the reaction Ti(NH2)I2* → Ti(NH2)I* + I* on N/Ti-terminated TiN(100) by r²SCAN+rVV10//rev-vdW-DF2 (remark: the same calculation in rev-vdW-DF2 missed its lab check) → activation barrier from the adsorbed reactant 0.54 eV
the reaction AlCl2* → AlCl* + Cl* on Al/Ni-terminated NiAl(110) by RPBE//rev-vdW-DF2 (remark: the saddle has no imaginary mode on a rigid slab) → activation barrier from the adsorbed reactant 0.54 eV
elementary step SiH$_4$* → SiH$_3$* + H* on the Si-terminated (011) surface of MnP-type RhSi (axes b < a < c) by rev-vdW-DF2 (remark: this method missed its lab check) → activation barrier from the adsorbed reactant 0.09 eV, energy of the transition state relative to the gas-phase reactant -0.33 eV
the reaction C2H4* → CH2CH* + H* on Ru(0001) precovered with 9.8 CH per nm², 1.02 nm² cell by r²SCAN+rVV10//rev-vdW-DF2 (remark: the same calculation in rev-vdW-DF2 missed its lab check on clean surfaces' barriers) → activation barrier from the adsorbed reactant 0.57 eV, reverse activation barrier from the separately adsorbed products 0.83 eV, energy of the transition state less that on the clean surface, both relative to the gas 0.69 eV
dissociation of adsorbed H$_2$O into adsorbed OH and H on CO-precovered Rh(111) (9.9 CO per nm²), lateral cell area: 1.01 nm² by RPBE//rev-vdW-DF2 → activation barrier from the adsorbed reactant 1.58 eV, reverse activation barrier from the separately adsorbed products 0.74 eV, energy of the transition state relative to the gas-phase reactant 1.60 eV, energy of the transition state less that on the clean surface, both relative to the gas 0.67 eV
surface reaction HBr(ads) → Br(ads) + H(ads) on W(110) by optB88-vdW//rev-vdW-DF2 (remark: the same calculation in rev-vdW-DF2 missed its lab check; the saddle is mainly another motion than the bond's breaking) → activation barrier from the adsorbed reactant 0.07 eV, energy of the transition state relative to the gas-phase reactant -0.39 eV
decomposition of surface-bound CF$_3$CHO to surface-bound CF$_3$CO and hydrogen adatom on Ir(211) by rev-vdW-DF2 (remark: this method missed its lab check) → activation barrier from the adsorbed reactant 0.26 eV, energy of the transition state relative to the gas-phase reactant -1.63 eV
the reaction CO* → C* + O* on Mo(111) by rev-vdW-DF2 (remark: this method missed its lab check) → activation barrier from the adsorbed reactant 0.64 eV, energy of the transition state relative to the gas-phase reactant -1.39 eV
CH* → C* + H* on the Al-terminated (100) surface of RuAl by rev-vdW-DF2 (remark: this method missed its lab check; the barrier may be too low, as DFT didn't follow the whole path) → activation barrier from the adsorbed reactant 1.45 eV
the reaction NH2* → NH* + H* on Co/Si-terminated CoSi(100) by r²SCAN+rVV10//rev-vdW-DF2 (remark: the same calculation in rev-vdW-DF2 missed its lab check; the energy of spin polarization is rev-vdW-DF2's; the slab's lower magnetic state isn't used) → activation barrier from the adsorbed reactant 1.61 eV
the reaction CH3NCH2* → CH3NCH* + H* on Si/Ti-terminated C54-TiSi2(131) (axes a < b < c) by RPBE//rev-vdW-DF2 → activation barrier from the adsorbed reactant 0.70 eV, energy of the transition state relative to the gas-phase reactant -0.54 eV
reaction C2H4* → 2 CH2* on Si-terminated ZrSi2(021) (axes c < a < b) by RPBE//rev-vdW-DF2 → activation barrier from the adsorbed reactant 0.82 eV, energy of the transition state relative to the gas-phase reactant 0.29 eV
fragmentation of adsorbed Mo(PF$_3$)$_4$ into Mo(PF$_3$)$_3$ and PF$_3$ adspecies on Si-terminated t-MoSi$_2$(112) by r²SCAN+rVV10//rev-vdW-DF2 (remark: the same calculation in rev-vdW-DF2 missed its lab check; the surface itself rearranges) → activation barrier from the adsorbed reactant 0.46 eV
reaction Mo((CH3)3CN)2(N(CH3)2)N* → Mo((CH3)3CN)2(N(CH3)2)* + N* on Mo/N-terminated β-Mo2N(001) by r²SCAN+rVV10//rev-vdW-DF2 (remark: the same calculation in rev-vdW-DF2 missed its lab check; the program warned about an electronic state) → activation barrier from the adsorbed reactant 1.02 eV
bond scission in Ta(NH$_2$)Cl* to give TaCl* and NH$_2$* on the N-terminated ε-TaN(10-11) slab by r²SCAN+rVV10//rev-vdW-DF2 (remark: the same calculation in rev-vdW-DF2 missed its lab check) → activation barrier from the adsorbed reactant 0.70 eV
scission of SiCl$_3$I* into SiCl$_3$* and I* on the (011) face of IrSi terminated by Si (axes b < a < c) by optB88-vdW//rev-vdW-DF2 (remark: the same calculation in rev-vdW-DF2 missed its lab check) → activation barrier from the adsorbed reactant 0.32 eV, energy of the transition state relative to the gas-phase reactant -0.38 eV
the reaction Al(CH3)3Cl* → Al(CH3)3* + Cl* on Al/Sc-terminated Al3Sc(111) by rev-vdW-DF2 (remark: this method missed its lab check; an adsorbate has partly split; the path may rise further; only an estimate, as no saddle converged) → activation barrier from the adsorbed reactant 0.10 eV
*Hf(NH)Br → *HfNBr + *H on the Hf/N-terminated HfN(100) facet by RPBE//rev-vdW-DF2 (remark: the program warned about an electronic state; the barrier may be too low, as DFT didn't follow the whole path) → activation barrier from the adsorbed reactant 1.13 eV
*SiH$_3$F → *SiH$_2$F + *H on TaSi$_2$(10-12) (Si-terminated) by rev-vdW-DF2 (remark: this method missed its lab check) → activation barrier from the adsorbed reactant 0.07 eV, energy of the transition state relative to the gas-phase reactant -0.91 eV
decomposition of surface-bound CH$_2$OH to surface-bound HCHO and hydrogen adatom on Ni(111) by optB88-vdW//rev-vdW-DF2 (remark: the same calculation in rev-vdW-DF2 missed its lab check) → activation barrier from the adsorbed reactant 0.73 eV
SiBr$_2$Cl(a) → SiBrCl(a) + Br(a) on the Si-terminated (112) face of the tetragonal polymorph of WSi$_2$ by RPBE//rev-vdW-DF2 → activation barrier from the adsorbed reactant 0.46 eV
breakdown of Rh(CH$_2$CHCH$_2$)$_3$ already adsorbed on Al/Rh-terminated RhAl(110) into Rh(CH$_2$CHCH$_2$)$_2$* and CH$_2$CHCH$_2$* by optB88-vdW//rev-vdW-DF2 (remark: the same calculation in rev-vdW-DF2 missed its lab check; only an estimate, as no saddle converged) → activation barrier from the adsorbed reactant 0.78 eV, energy of the transition state relative to the gas-phase reactant -0.03 eV
reaction AlH3(N(CH3)3)* → AlH2(N(CH3)3)* + H* on Al-terminated θ-CuAl2(001) by r²SCAN+rVV10//rev-vdW-DF2 (remark: the same calculation in rev-vdW-DF2 missed its lab check) → activation barrier from the adsorbed reactant 0.64 eV, energy of the transition state relative to the gas-phase reactant -1.36 eV
reaction Co(iPr-amd)2* → Co(CH3CH(CH2)NC(CH3)NCH(CH3)CH3)(iPr-amd)* + H* on Al/Co-terminated CoAl(110), iPr-amd: N,N'-diisopropylacetamidinate by rev-vdW-DF2 (remark: this method missed its lab check; the program warned about an electronic state) → activation barrier from the adsorbed reactant 0.47 eV